Simulation summary

Calculations on Cl at the Σ13 (431)[-111] symmetric tilt grain boundary in bcc Mo (substituting on the most open Mo site, one solute atom per 1.01 nm²) with DFT (r2SCAN) (remark: this method missed its lab check) yield an E_seg relative to a substitutional site in bulk Mo (negative if bound) of -1.39 eV.